Simulation summary

crystal; symmetry; theory; modulus of rigidity (Hill average) [GPa]; E_VRH [GPa]; max. Γ phonon freq. (computed cell) [cm-1]; mixing energy relative to YI₃ and LaI₃ in the R3̄ structure [meV/atom]; isotropic Poisson ratio (VRH)
YLaI₆; R3; SevenNet-l3i5+D3(BJ) (machine-learned potential); 5.35; 13.86; 156.5; -0.554; 0.296